DFT results

r2SCAN+rVV10 predicts that RbBeCl3 in No. 36 has a magnitude of e²qQ/h at the Be site of 0.387 MHz and a position of the highest-frequency peak in the beryllium NQR spectrum of 0.203 MHz.
r2SCAN gives HfTi2Ga2 in No. 127 a magnitude of e²qQ/h at the Ti site of 16.1 MHz, a position of the highest-frequency peak in the titanium NQR spectrum of 3.39 MHz, an electric field gradient (EFG) Vzz at gallium nuclei of 6.10 ×10²¹ V/m², a ηQ(Ga) of 0.45, a magnitude of e²qQ/h at the Ga site of 25.2 MHz and a position of the highest-frequency peak in the gallium NQR spectrum of 13.0 MHz.
r2SCAN gives NiCuZn2 in No. 59 a magnitude of e²qQ/h at the Cu site of 6.73 MHz, a position of the highest-frequency peak in the copper NQR spectrum of 3.74 MHz, an electric field gradient (EFG) Vzz at zinc nuclei of 0.98 ×10²¹ V/m², a ηQ(Zn) of 0.34, a magnitude of e²qQ/h at the Zn site of 2.90 MHz and a position of the highest-frequency peak in the zinc NQR spectrum of 0.851 MHz.
r2SCAN+U+rVV10 predicts that C2H18MnN2O12S2 in No. 2 has a magnitude of e²qQ/h at the S site of 1.77 MHz and a position of the highest-frequency peak in the sulfur NQR spectrum of 0.911 MHz.
r2SCAN predicts that La8CoZn2 in No. 12 has a magnitude of e²qQ/h at the Zn site of 8.30 MHz and a position of the highest-frequency peak in the zinc NQR spectrum of 2.40 MHz.
r2SCAN predicts that NbVMo6 in No. 38 has a magnitude of e²qQ/h at the V site of 0.342 MHz and a position of the highest-frequency peak in the vanadium NQR spectrum of 0.072 MHz.
r2SCAN+U predicts that CsCo2P6O18 in C2/m has a magnitude of e²qQ/h at the Co site of 110 MHz and a position of the highest-frequency peak in the cobalt NQR spectrum of 21.5 MHz.
r2SCAN predicts that ordered Y2Mg0.5Zn0.5Al in No. 166 has a magnitude of e²qQ/h at the Zn site of 2.49 MHz, a position of the highest-frequency peak in the zinc NQR spectrum of 0.746 MHz, an electric field gradient (EFG) Vzz at aluminum nuclei of 0.10 ×10²¹ V/m², a ηQ(Al) of 0.00, a magnitude of e²qQ/h at the Al site of 0.338 MHz and a position of the highest-frequency peak in the aluminum NQR spectrum of 0.101 MHz.
r2SCAN+rVV10 gives KAlSb4 in No. 62 a magnitude of e²qQ/h at the Al site of 0.767 MHz and a position of the highest-frequency peak in the aluminum NQR spectrum of 0.228 MHz.
r2SCAN predicts that CrNiAl12 in No. 38 has a magnitude of e²qQ/h at the Ni site of 5.55 MHz and a position of the highest-frequency peak in the nickel NQR spectrum of 2.81 MHz.
r2SCAN+U predicts that Li2MnGe3O8 in No. 166 has a magnitude of e²qQ/h at the Mn site of 45.0 MHz, a position of the highest-frequency peak in the manganese NQR spectrum of 13.5 MHz, an electric field gradient (EFG) Vzz at germanium nuclei of 7.26 ×10²¹ V/m², a ηQ(Ge) of 0.18, a magnitude of e²qQ/h at the Ge site of 34.4 MHz and a position of the highest-frequency peak in the germanium NQR spectrum of 5.72 MHz.
r2SCAN gives Ca3Ta3VN8 in No. 166 a magnitude of e²qQ/h at the Ta site of 914 MHz, a position of the highest-frequency peak in the tantalum NQR spectrum of 192 MHz, an electric field gradient (EFG) Vzz at vanadium nuclei of -5.75 ×10²¹ V/m², a ηQ(V) of 0.46, a magnitude of e²qQ/h at the V site of 7.23 MHz and a position of the highest-frequency peak in the vanadium NQR spectrum of 1.52 MHz.
r2SCAN+rVV10 gives C2H3ClCu2N4S in No. 15 a magnitude of e²qQ/h at the Cl site of 7.57 MHz and a position of the highest-frequency peak in the chlorine NQR spectrum of 3.81 MHz.
r2SCAN+U predicts that Mg14ZnVO16 in No. 47 has a magnitude of e²qQ/h at the V site of 1.12 MHz and a position of the highest-frequency peak in the vanadium NQR spectrum of 0.237 MHz.
r2SCAN+rVV10 gives C26H34N8NiO6S2 in No. 2 a magnitude of e²qQ/h at the S site of 35.7 MHz and a position of the highest-frequency peak in the sulfur NQR spectrum of 17.9 MHz.
r2SCAN gives Mg14BiSb in No. 187 a magnitude of e²qQ/h at the Sb site of 73.5 MHz and a position of the highest-frequency peak in the antimony NQR spectrum of 22.0 MHz.
r2SCAN gives PdPt3Zn in P21/m a magnitude of e²qQ/h at the Zn site of 7.76 MHz and a position of the highest-frequency peak in the zinc NQR spectrum of 2.29 MHz.
r2SCAN gives BaLaScO4 in I4mm a magnitude of e²qQ/h at the La site of 71.2 MHz, a position of the highest-frequency peak in the lanthanum NQR spectrum of 15.3 MHz, an electric field gradient (EFG) Vzz at scandium nuclei of 4.02 ×10²¹ V/m², a ηQ(Sc) of 0.00, a magnitude of e²qQ/h at the Sc site of 21.4 MHz and a position of the highest-frequency peak in the scandium NQR spectrum of 4.58 MHz.
r2SCAN+rVV10 gives BaYInBr6 in No. 163 a magnitude of e²qQ/h at the Br site of 66.5 MHz and a position of the highest-frequency peak in the bromine NQR spectrum of 38.1 MHz.
r2SCAN predicts that SrLa8Co4 in No. 87 has a magnitude of e²qQ/h at the Co site of 24.9 MHz and a position of the highest-frequency peak in the cobalt NQR spectrum of 5.33 MHz.
r2SCAN gives GdPtAl in Pnma a magnitude of e²qQ/h at the Al site of 3.81 MHz and a position of the highest-frequency peak in the aluminum NQR spectrum of 1.10 MHz.
r2SCAN predicts that Cu6ScO8 in Fm-3m has a magnitude of e²qQ/h at the Sc site of 2.96 MHz, a position of the highest-frequency peak in the scandium NQR spectrum of 0.635 MHz, an electric field gradient (EFG) Vzz at oxygen nuclei of -10.5 ×10²¹ V/m², a ηQ(O) of 0.17, a magnitude of e²qQ/h at the O site of 6.47 MHz and a position of the highest-frequency peak in the oxygen NQR spectrum of 1.93 MHz.
r2SCAN gives Rb2Ti(PO4)2 in No. 147 a magnitude of e²qQ/h at the Ti site of 6.37 MHz, a position of the highest-frequency peak in the titanium NQR spectrum of 1.37 MHz, an electric field gradient (EFG) Vzz at phosphorus nuclei of -2.57 ×10²¹ V/m² and a ηQ(P) of 0.00.
r2SCAN predicts that Ba2CuTaS6 in No. 164 has a magnitude of e²qQ/h at the Cu site of 2.86 MHz, a position of the highest-frequency peak in the copper NQR spectrum of 1.43 MHz, an electric field gradient (EFG) Vzz at tantalum nuclei of -7.53 ×10²¹ V/m², a ηQ(Ta) of 0.04, a magnitude of e²qQ/h at the Ta site of 577 MHz and a position of the highest-frequency peak in the tantalum NQR spectrum of 124 MHz.
r2SCAN predicts that Ca2Ni4Ge3Sb in No. 115 has a magnitude of e²qQ/h at the Sb site of 263 MHz and a position of the highest-frequency peak in the antimony NQR spectrum of 79.0 MHz.
r2SCAN gives La2CuAu3Si4 in P-4m2 a magnitude of e²qQ/h at the Cu site of 13.2 MHz and a position of the highest-frequency peak in the copper NQR spectrum of 6.61 MHz.
r2SCAN+rVV10 gives KBiSnI6 in No. 149 a magnitude of e²qQ/h at the I site of 522 MHz and a position of the highest-frequency peak in the iodine NQR spectrum of 143 MHz.
r2SCAN predicts that Zn2InTaN4 in No. 31 has a magnitude of e²qQ/h at the In site of 90.8 MHz, a position of the highest-frequency peak in the indium NQR spectrum of 14.9 MHz, an electric field gradient (EFG) Vzz at tantalum nuclei of -2.68 ×10²¹ V/m², a ηQ(Ta) of 0.89, a magnitude of e²qQ/h at the Ta site of 205 MHz and a position of the highest-frequency peak in the tantalum NQR spectrum of 40.3 MHz.
r2SCAN predicts that Hf2ZrGaN in No. 63 has a magnitude of e²qQ/h at the Zr site of 54.1 MHz, a position of the highest-frequency peak in the zirconium NQR spectrum of 16.2 MHz, an electric field gradient (EFG) Vzz at gallium nuclei of 7.09 ×10²¹ V/m², a ηQ(Ga) of 0.44, a magnitude of e²qQ/h at the Ga site of 29.3 MHz and a position of the highest-frequency peak in the gallium NQR spectrum of 15.1 MHz.
r2SCAN gives durangite (NaAl(AsO4)F) a magnitude of e²qQ/h at the Al site of 6.00 MHz, a position of the highest-frequency peak in the aluminum NQR spectrum of 1.74 MHz, an electric field gradient (EFG) Vzz at arsenic nuclei of -1.54 ×10²¹ V/m², a ηQ(As) of 0.29, a magnitude of e²qQ/h at the As site of 11.6 MHz and a position of the highest-frequency peak in the arsenic NQR spectrum of 5.89 MHz.
r2SCAN predicts that ScGaSi in No. 12 has a magnitude of e²qQ/h at the Ga site of 16.7 MHz, a position of the highest-frequency peak in the gallium NQR spectrum of 8.36 MHz, an electric field gradient (EFG) Vzz at silicon nuclei of 2.99 ×10²¹ V/m² and a ηQ(Si) of 0.05.
r2SCAN gives Mg2PtGe in P63/mmc a magnitude of e²qQ/h at the Ge site of 70.3 MHz and a position of the highest-frequency peak in the germanium NQR spectrum of 11.7 MHz.